Computed values

| Compound | System | Theory | Remark | Δ<sub>r</sub>S(298 K, 1 bar) [J/(mol K)] | ΔZPVE from reactants to products [kJ mol⁻¹] |
|---|---|---|---|---|---|
| gas-phase reaction MoOCl4 + SiF(OSiH3)3 → MoOCl3F + SiCl(OSiH3)3 | second reactant: a molecular model of a fluoride; surface modeled: silica | ωB97X-D3(BJ) | - | 29.3 | -1.4 |
| gas-phase oxidative addition Ru(acac)2(CO) + HCl → RuH(acac)2Cl(CO) | acac: acetylacetonate | ωB97X-D3(BJ) | a species has a lower, rearranged form | -144.5 | 9.4 |
| gas-phase formation of TaBr<sub>4</sub>Cl and SiBrCl<sub>3</sub> from TaBr<sub>5</sub> and SiCl<sub>4</sub> via ligand exchange | - | ωB97X-D3(BJ) | - | 19.5 | -0.2 |
| the gas-phase ligand exchange Cu(iPr-amd) + SiH2Cl2 → CuCl + SiH2ClN(C(CH3)(NCH(CH3)2))(CH(CH3)2) | iPr-amd: N,N'-diisopropylacetamidinate | ωB97X-D3(BJ) | - | -22.9 | 5.3 |
| gas-phase reaction of Co(CO)<sub>2</sub>(NO) with Si<sub>2</sub>H<sub>6</sub> giving the oxidative-addition product Co(SiH<sub>3</sub>)<sub>2</sub>(CO)<sub>2</sub>(NO) | - | ωB97X-D3(BJ) | spin-contaminated; the path may end in a higher isomer of the product | -179.5 | 12.3 |
| gas-phase formation of MoHBr<sub>3</sub> and AlH<sub>2</sub>Br from MoBr<sub>4</sub> and AlH<sub>3</sub> via ligand exchange | - | ωB97X-D3(BJ) | - | 33.4 | 4.0 |
| gas-phase reaction SiCl3(CH2CH2CH3) + Si(OH)2(OSiH3)2 → Si(OH)(OSiH3)2(OSiCl2(CH2CH2CH3)) + HCl | second reactant: a molecular model of a geminal silanol; surface modeled: silica | ωB97X-D3(BJ) | - | -61.5 | -7.5 |